{"compound": "CrI₂Cl", "space_group": "C2/m", "method": "hybrid DFT (HSE06)", "computed monolayer energy gap [eV]": 2.21}
{"compound": "AlIn₃Sc₄ (100) surface", "space_group": "P4/mmm", "system": "terminated by a half layer of Sc, with In₃Al beneath", "method": "DFT (r2SCAN)", "work function φ [eV]": 3.32}
{"compound": "TiGe2", "space_group": "P6222", "system": "Ge and Ti on each other's sites, charge: 0", "method": "DFT (r2SCAN)", "formation energy of a close antisite pair [eV]": 3.11}
{"compound": "SnAl₄Se₇", "space_group": "Pc", "system": "Fe_Al, 2a site (0.5, 0.07, 0.0), most favorable growth conditions for the defect", "method": "r²SCAN+rVV10 with HSE06 band edges", "remark": "further charges may be stable", "formation energy (charge 0, Fermi level at VBM) [eV]": 0.57, "formation energy (charge -1, Fermi level at VBM) [eV]": 1.95, "formation energy (charge -2, Fermi level at VBM) [eV]": 4.76, "formation energy (charge -3, Fermi level at VBM) [eV]": 8.14}
{"compound": "GeTa₂O₆", "space_group": "Cc", "system": "W_Ta, 4a (0.33, 0.25, 0.03)", "method": "hybrid DFT (HSE06)", "trap level Et − Ev (1+/0) [eV]": 2.06, "trap depth Ec − Et (1+/0) [eV]": 1.24, "trap level Et − Ev (0/1−) [eV]": 2.62, "trap depth Ec − Et (0/1−) [eV]": 0.68}
{"compound": "Zr5NbC5", "space_group": "C2/m", "system": "(001) surface, ending in half a plane of Zr over ZrC", "method": "DFT (r2SCAN)", "work function φ [eV]": 2.80}
{"compound": "germanium(II) sulfide (GeS)", "space_group": "P6₃mc", "method": "r²SCAN+rVV10", "layer strain upon isolation from the bulk [%]": -1.3, "centre-to-centre layer separation in the crystal [angstrom]": 4.46, "shortest interatomic distance between layers [angstrom]": 3.71}
{"compound": "Sc3Mg2", "space_group": "P4/mmm", "system": "(001) surface, ending in Sc over Mg, Sc, Mg and Sc and, on the other side, ending in Mg over Sc and Sc", "method": "DFT (r2SCAN)", "mean E_surf [J m-2]": 1.11, "mean tensile surface stress τ (in-plane average) [N/m]": 1.7}
{"compound": "lithium orthogermanate (Li₄GeO₄)", "space_group": "Cmcm", "system": "V_O, 8f (0, 0.2, 0.51), growth conditions giving the lowest defect formation energy", "method": "r²SCAN with HSE06 band edges", "remark": "further charges may be stable", "formation energy (charge +2, Fermi level at VBM) [eV]": -3.52, "formation energy (charge +1, Fermi level at VBM) [eV]": -1.47, "formation energy (charge 0, Fermi level at VBM) [eV]": 1.05}
{"compound": "beta-Fe₂O₅P", "method": "DFT (r2SCAN)", "formation energy [eV per atom]": -2.00}
{"compound": "CuBi₂KS₄", "space_group": "Cmc2₁", "system": "Mg_Cu, under the most favorable growth conditions for the defect", "method": "r²SCAN with HSE06 band edges", "formation energy (charge +1, Fermi level at VBM) [eV]": -0.33, "formation energy (charge 0, Fermi level at VBM) [eV]": 1.17, "formation energy (charge -1, Fermi level at VBM) [eV]": 3.23}
{"compound": "pentamagnesium digallide (Mg₅Ga₂)", "space_group": "Ibam", "system": "Ga–Mg antisite pair, charge: 0", "method": "DFT (r2SCAN)", "formation energy of a close antisite pair [eV]": 1.11}
{"compound": "W₂Ca₂N₅", "space_group": "C2/m", "system": "dilute-limit Mo incorporation", "method": "DFT (r2SCAN)", "remark": "it replaces W", "dissolution enthalpy under solute-saturated conditions [eV]": 0.11, "solute relaxation volume [Å³ per solute atom]": -0.2}
{"compound": "silicon(IV) oxide (SiO₂)", "space_group": "Ibam", "method": "DFT (r2SCAN)", "energy above the convex hull [meV atom⁻¹]": 0.0, "cohesive energy [eV per atom]": 6.47, "ρ_calc [g/cm³]": 2.57, "expt.": "SiO2 (phase not stated): cohesive energy 1861.3 kJ/mol (atomization enthalpy from thermochemical formation enthalpies); SiO2 (tridymite, orthorhombic): density 2.27 g/cm³"}
{"compound": "BiAg₂S₃ (212) surface", "space_group": "P1̄", "system": "terminated by Ag2BiS2 (out of BiAg2S3), with BiAg2S3 beneath and, on the other side, terminated by S (out of BiAg2S3), with BiAg2S3 beneath", "method": "DFT (r2SCAN)", "mean E_surf [J m-2]": 0.35, "mean tensile surface stress τ (in-plane average) [N/m]": 0.3}
{"compound": "Bi₂CaF₁₂", "space_group": "P1̄", "method": "r²SCAN+rVV10", "E_vac − E_CBM (monolayer) [eV]": 7.26, "layer thickness between outermost atomic planes [angstrom]": 7.91, "centre-to-centre layer separation in the crystal [angstrom]": 8.41, "shortest interatomic distance between layers [angstrom]": 2.75}
{"compound": "SmAgAs2", "space_group": "P4/nmm", "system": "(001) surface, ending in Sm over As", "method": "DFT (r2SCAN)", "work function φ [eV]": 2.98}
{"compound": "HfCrC", "space_group": "P-62m", "method": "DFT (r2SCAN)", "net spin moment [μ_B/atom]": 0.49}
{"compound": "Fe2O(SO4)2", "space_group": "C2/m", "system": "(11-1) surface, ending in O (out of OS) over O, S (out of OS) and O, from the bulk band edges", "method": "r²SCAN+U", "ionisation energy [eV]": 9.55}
{"compound": "orthorhombic strontium zirconium trioxide", "space_group": "Pnma", "method": "DFT (r2SCAN)", "formation energy [eV per atom]": -3.59, "expt.": "formation enthalpy -1767.3 kJ/mol (298 K)"}
{"compound": "AsTe (110) surface", "space_group": "Fm3̄m", "system": "AsTe-terminated, with AsTe beneath", "method": "r²SCAN+rVV10", "vertical relaxation of surface arsenic (negative towards the centre of the slab) [angstrom]": -0.13, "vertical relaxation of surface tellurium (negative towards the centre of the slab) [angstrom]": -0.08}
{"compound": "K2TeO3", "space_group": "P-3", "system": "Te on K's site, site 1b at 0 0 0.5, in the growth that favours it most", "method": "r²SCAN with HSE06 band edges", "formation energy (charge -3, Fermi level at VBM) [eV]": 12.42}
{"compound": "NiFe (201̄) surface", "space_group": "C2/m", "system": "Ni-terminated, with Fe beneath", "method": "DFT (r2SCAN)", "E_surf [J m-2]": 2.58}
{"compound": "Bi₂Ba₂O₅", "space_group": "P2₁/c", "system": "Biᵢ", "method": "r²SCAN with HSE06 band edges", "remark": "further charges may be stable", "no-phonon line energy for electron trapping by the defect in charge state +2 [eV]": 1.48, "Franck-Condon shift dFC for capture of an electron by a center of charge +2 [eV]": 0.73, "⟨ħω⟩ (e⁻ capture, initial q = +2) [meV]": 38, "classical energy barrier to non-radiative electron capture by the defect in charge state +2 [eV]": 0.19, "emission peak energy for radiative electron capture in charge state +2 [eV]": 0.75, "PL band width W(300 K) for electron capture by the +2 state [eV]": 0.50}